amorphous Al2O3 surface at a coverage of 7.2 F atoms per nm², surface O atom (bonded to 3 Al; 3.7 Å below the adsorbate-free surface's top heavy atom) beside reacted GaMe3 (split into C2H6Ga (on F) and CH3 (on Al)), adsorption density 0.90 nm⁻²; r²SCAN+rVV10 (remark: one small patch, and a learned potential made the glass; the surface is metastable, as it has a lower form; other products may be lower); length of the shortest oxygen–aluminum bond: 1.79 Å; largest bond length d(O–Al): 1.85 Å